First-principles data

elementary step CH₃CH₂I* → CH₂CH₂I* + H* on CO-covered Ru(0001) with 9.8 preadsorbed CO per nm², slab area 1.02 × 10⁻¹⁴ cm² per cell; harmonic transition-state theory on optB88-vdW//rev-vdW-DF2 (remark: the same calculation in rev-vdW-DF2 missed its lab check on clean surfaces' barriers; any barrier to entering the layer is left out; only an estimate, as no saddle converged; further bonds break past the saddle); log10(reaction probability per collision from the gas) at 300 °C, site blocking by the layer ignored -3.7
the reaction Ir(C2H4)2(acac)* → Ir(CH3C(O)CC(CH3)O)(C2H4)2* + H* on Ir(111) precovered with 6.2 CH3 per nm², 1.61 nm² cell, acac: acetylacetonate; harmonic transition-state theory on RPBE//rev-vdW-DF2 (remark: may be too fast, as any rise to the separated fragments isn't counted); log10(reaction probability per collision from the gas) at 300 °C, site blocking by the layer ignored -44.3
the reaction Co(acac)2* → Co(CH3C(O)CHC(CH2)O)(acac)* + H* on Si-terminated CoSi2(111) precovered with 2.7 acac per nm², 1.49 nm² cell, acac: acetylacetonate; harmonic transition-state theory on r2SCAN+rVV10//rev-vdW-DF2 (remark: the same calculation in rev-vdW-DF2 missed its lab check on clean surfaces' barriers; the barrier may be far too high, as the path may not begin at the reactant's lowest pose; the surface itself rearranges; the layer rearranges into a higher form than its reference, and a lower one may exist; the search may have missed a lower arrangement of the layer; may be too fast, as any rise to the separated fragments isn't counted; may be bound too weakly, as this method favours another spin); log10(reaction probability per collision from the gas) at 300 °C, site blocking by the layer ignored -16.0
the reaction SiH2I2* → SiHI2* + H* on Ni/Si-terminated NiSi(111) precovered with 7.8 Ni per nm², 1.16 nm² cell; harmonic transition-state theory on r2SCAN+rVV10//rev-vdW-DF2 (remark: the same calculation in rev-vdW-DF2 missed its lab check on clean surfaces' barriers; the path may rise further; only an estimate, as no saddle converged; further bonds break past the saddle); log10 of the reactive sticking coefficient at 300 °C 0.0
the reaction Rh(acac)(cod)* → Rh(CH3C(O)CHC(CH2)O)(cod)* + H* on Rh(211) precovered with 1.1 acac per nm², 1.78 nm² cell, acac: acetylacetonate, cod: 1,5-cyclooctadiene; harmonic transition-state theory on RPBE//rev-vdW-DF2 (remark: may be too fast, as any rise to the separated fragments isn't counted); log10(reaction probability per collision from the gas) at 300 °C, site blocking by the layer ignored -12.7
the reaction Mo(PhEt)2* → Mo(cyclo[C(CHCH3)CHCHCHCHCH])(PhEt)* + H* on Mo(321) precovered with 9.0 NH per nm², 1.67 nm² cell, PhEt: ethylbenzene; harmonic transition-state theory on RPBE//rev-vdW-DF2 (remark: the layer rearranges into a higher form than its reference, and a lower one may exist; the search may have missed a lower arrangement of the layer; may be too fast, as any rise to the separated fragments isn't counted); log10(reaction probability per collision from the gas) at 300 °C, site blocking by the layer ignored -44.6
reaction HF* → F* + H* on Ru/Si-terminated CsCl-type RuSi(110) precovered with 10.3 F per nm², slab area 0.97 × 10⁻¹⁴ cm² per cell; harmonic transition-state theory on r2SCAN+rVV10//rev-vdW-DF2 (remark: the same calculation in rev-vdW-DF2 missed its lab check on clean surfaces' barriers; the layer has a lower arrangement that the search missed; the barrier may be too high, as the path starts above the reactants' lowest state; the surface itself rearranges; counts from the reactant's rearranged layer; the top may be too high, as its layer is in a higher form than the reactant's; the search may have missed a lower arrangement of the layer; may include a further rebuilding of the surface; the layer is metastable; a lower path, on which other bonds change too, may exist); log10(reaction probability per collision from the gas) at 300 °C, site blocking by the layer ignored -16.4
the reaction SiH3Cl* → SiH2Cl* + H* on Si-terminated NbSi2(10-12) precovered with 3.9 N(CH3)2 per nm², 1.53 nm² cell; harmonic transition-state theory on RPBE//rev-vdW-DF2 (remark: the layer rearranges into a higher form than its reference, and a lower one may exist; any barrier to entering the layer is left out); log10(reaction probability per collision from the gas) at 300 °C, site blocking by the layer ignored -11.8
the reaction AlCl3* → AlCl2* + Cl* on Al/Ir-terminated IrAl(110) precovered with 7.8 Cl per nm², 1.02 nm² cell; harmonic transition-state theory on RPBE//rev-vdW-DF2 (remark: the layer rearranges into a higher form than its reference, and a lower one may exist; only an estimate, as no saddle converged; may be too fast, as any rise to the separated fragments isn't counted); log10(reaction probability per collision from the gas) at 300 °C, site blocking by the layer ignored -32.0
reaction AlH3(N(CH3)3)* → AlH3* + N(CH3)3* on Al/Sc-terminated Al3Sc(111) precovered with 5.2 I per nm², slab area 1.16 × 10⁻¹⁴ cm² per cell; harmonic transition-state theory on optB88-vdW//rev-vdW-DF2 (remark: the same calculation in rev-vdW-DF2 missed its lab check on clean surfaces' barriers; no saddle was found on the path; may be too fast, as any rise to the separated fragments isn't counted); log10(reaction probability per collision from the gas) at 300 °C, site blocking by the layer ignored -2.7
H loss from SiH₃N(CH₃)₂* to give SiH₂N(CH₃)₂* and H* on the Si-terminated (110) facet of Mo₃Si already carrying 14.8 F adatoms per nm², slab area 1.35 × 10⁻¹⁴ cm² per cell; harmonic transition-state theory on rev-vdW-DF2 (remark: this method missed its lab check on clean surfaces' barriers; the surface itself rearranges; counts from the reactant's rearranged layer; the top may be too high, as its layer is in a higher form than the reactant's; may include a further rebuilding of the surface; any barrier to entering the layer is left out; the saddle is mainly another motion than the bond's breaking; may be too fast, as any rise to the separated fragments isn't counted); log10(reaction probability per collision from the gas) at 300 °C, site blocking by the layer ignored -8.1
Br loss from TiBr₄* to give TiBr₃* and Br* on the Al-terminated (110) facet of Al₃Ti already carrying 17.1 H adatoms per nm², slab area 1.4 × 10⁻¹⁴ cm² per cell; harmonic transition-state theory on optB88-vdW//rev-vdW-DF2 (remark: the same calculation in rev-vdW-DF2 missed its lab check on clean surfaces' barriers; the layer rearranges into a higher form than its reference, and a lower one may exist; the search may have missed a lower arrangement of the layer; any barrier to entering the layer is left out; may be too fast, as any rise to the separated fragments isn't counted); log10(reaction probability per collision from the gas) at 300 °C, site blocking by the layer ignored 0.0
reaction CH4* → CH3* + H* on Al-terminated γ-TiAl(110) precovered with 10.2 CH3 per nm², slab area 1.37 × 10⁻¹⁴ cm² per cell; harmonic transition-state theory on r2SCAN+rVV10//rev-vdW-DF2 (remark: the same calculation in rev-vdW-DF2 missed its lab check on clean surfaces' barriers; the layer has a lower arrangement that the search missed; the surface itself rearranges; counts from the reactant's rearranged layer; may include a further rebuilding of the surface; the slab's lower magnetic state isn't used); log10(reaction probability per collision from the gas) at 300 °C, site blocking by the layer ignored -20.5
reaction Ni(tmeda)Cl2* → Ni(tmeda)Cl* + Cl* on Al/Ni-terminated NiAl(110) precovered with 7.3 CH3 per nm², 1.64 nm² cell, tmeda: tetramethylethylenediamine; harmonic transition-state theory on r2SCAN+rVV10//rev-vdW-DF2 (remark: the same calculation in rev-vdW-DF2 missed its lab check on clean surfaces' barriers; any barrier to entering the layer is left out; only an estimate, as no saddle converged; may be too fast, as any rise to the separated fragments isn't counted; may be bound too weakly, as this method favours another spin); log10(reaction probability per collision from the gas) at 300 °C, site blocking by the layer ignored -2.5
the reaction CH3CHCH2* → CH2CHCH2* + H* on Ni-terminated δ-Ni2Si(100) (axes b < a < c) precovered with 13.4 Si per nm², 1.05 nm² cell; harmonic transition-state theory on optB88-vdW//rev-vdW-DF2 (remark: the same calculation in rev-vdW-DF2 missed its lab check on clean surfaces' barriers; the barrier may be too high, as the path starts above the reactants' lowest state; the surface itself rearranges); log10 of the reactive sticking coefficient at 300 °C -1.4
the reaction TaCl5* → TaCl4* + Cl* on Al-terminated Al3Ta(110) precovered with 7.2 Cl per nm², 1.4 nm² cell; harmonic transition-state theory on optB88-vdW//rev-vdW-DF2 (remark: the same calculation in rev-vdW-DF2 missed its lab check on clean surfaces' barriers; the barrier may be far too high, as the path may not begin at the reactant's lowest pose; the surface itself rearranges; counts from the reactant's rearranged layer; may include a further rebuilding of the surface; DFT didn't follow the whole path; may be too fast, as any rise to the separated fragments isn't counted); log10(reaction probability per collision from the gas) at 300 °C, site blocking by the layer ignored -8.7